Calculated properties

We ran DFT-HSE06 on PtV5 (Cmmm, #65) (lattice fixed to that of V5Ni) and found that its lowest zone-center optical phonon frequency (negative if imaginary) is 156.0 cm⁻¹.

When InAuBa (P-6m2, #187) (lattice fixed to that of BaPdIn) is calculated with DFT (LDA) (remark: without LO-TO splitting), the maximum zone-center phonon frequency (no LO-TO splitting) is 179 cm⁻¹.

When Pd3Se2 (R32, #155) (at 5 gigapascals) is calculated with DFT-HSE06, the calculated band gap is 0.00 eV.

We ran DFT-PBEsol on CuIrLaCa (P3m1, #156) and found that its density of states N(E) averaged over approximately E_F ± 0.2 eV is 0.535 states/eV per atom, its avg. Fermi velocity v_F is 4.516 10⁵ m/s, its Hill-averaged shear modulus G_H is 26.12 GPa, its polycrystalline Young's modulus (Hill) is 69.89 GPa, its elastic stiffness constant C11 is 101.8 GPa and its elastic stiffness constant C12 is 54.98 GPa.